Calculated properties

formula, case, theory, remark, CBM depth below vacuum [eV]
BiSbS3, 2D sheet, r2SCAN, doubtful, 5.15
SnBa3O4, "2D sheet, uniaxial strain of +2% parallel to the shortest primitive vector", PW91, doubtful, 2.47
Pb3SnS2Se2, 2D sheet, PBE, doubtful, 2.99
Sn3ZrS8, "2D sheet, +1.2% in-plane biaxial strain", LDA, -, 6.22
GeSnSe4, 2D sheet, PBE+D3(BJ), -, 5.69
Tl4O3, "2D sheet, +1% in-plane biaxial strain", LDA, -, 3.93
Bi3SbTe6, 2D sheet, HSE06@PBE, -, 4.13
BiSbSe2Te, "2D sheet, uniaxial strain of +4% parallel to the shortest primitive vector", PBEsol, -, 5.00
GaInSeTe, "2D sheet, -1.2% in-plane biaxial strain", SCAN, doubtful, 4.24
Sn2SSe, "2D sheet, uniaxial ΔL/L0 = +0.8% along the in-plane direction orthogonal to a shortest lattice vector", PBE, -, 3.42
WMoS4, sheet, PBE, -, 4.15
InGaTe2, sheet, HSE06@PBE, doubtful, 3.81
CoPS4, 2D sheet, HSE03, -, 4.46
SnSb2Te4, "2D sheet, -1.5% in-plane biaxial strain", PBE, -, 4.09
AlBP2, 2D sheet, PBE, -, 3.59
Bi2As2SeTe2S3, "2D sheet, keeping the Bi2Sb2SeTe2S3 lattice", PBE, doubtful, 5.18
W2SSe3, 2D sheet, PBE, doubtful, 3.36
PtSnS2Se2, "2D sheet, +2.4% in-plane biaxial strain", RPBE, doubtful, 4.83
MoS2, sheet, HSE06, -, 4.19
lead monoxide (PbO), "2D sheet, uniaxial ΔL/L0 = -1.5% along the in-plane direction orthogonal to a shortest lattice vector", PBE, -, 2.02
hafnium nitride iodide (HfNI), 2D sheet, HSE06@PBE, -, 3.64
ScLaGeI2, "2D sheet, keeping the LaYGeI2 lattice", PBEsol, doubtful, 4.48
SnSeS, "2D sheet, +1.5% in-plane biaxial strain", HSE06@PBE, -, 5.05
Sn2PtSSe5, "sheet, +1.5% biaxial strain in its plane", PBE, doubtful, 4.61
HgCaCl4, 2D sheet, PBEsol, -, 4.99
GaIn3Se3S, "2D sheet, -2.4% in-plane biaxial strain", revPBE+D3(BJ), -, 3.75
SnZrS4, "2D sheet, uniaxial ΔL/L0 = +2% along the in-plane direction orthogonal to a shortest lattice vector", PBEsol, -, 6.37
GeSSe, "sheet, on the lattice of SnSSe", LDA, -, 6.23
WSeTe, "sheet, +1.2% biaxial strain in its plane", HSE06@PBE, -, 3.34
ZrHfSe4, 2D sheet, HSE06, -, 4.91
In2Ga2SSe3, sheet, PBEsol, doubtful, 4.42
ZnPbTe2, "2D sheet, +1% in-plane biaxial strain", revPBE+D3(BJ), doubtful, 3.98